Simulation summary

bare TiN(100), (1,3-cyclohexadiene)(p-cymene)ruthenium adsorbed on a full inhibitor layer of aniline (bound by aniline → C6H6N* + ½ H2; 4.5 per nm²), less one molecule per cell,, 1.78 nm² cell; transition-state theory on rev-vdW-DF2//r2SCAN+rVV10 (remark: not checked against measurements; its electronic state is in doubt; with estimated vibrations); Arrhenius activation energy for molecular desorption (250 °C): 0.71 eV; log10 k_des (k_des in s⁻¹) for desorption of the intact molecule at 150 °C: 10.5; log10 k_des (k_des in s⁻¹) for desorption of the intact molecule at 250 °C: 12.1
bare W(110) surface, dimethylbis(methylcyclopentadienyl)hafnium adsorbed on a full inhibitor layer of butanethiol (bound by BuSH → C4H9S* + ½ H2; 6.1 per nm²), supercell area 1.48 nm², p_gas = 10 Pa; transition-state theory on r2SCAN+rVV10 (remark: not checked against measurements; with estimated vibrations); common logarithm of the fraction of sites occupied by the intact molecule at equilibrium at 250 °C, disregarding reactions: -10.4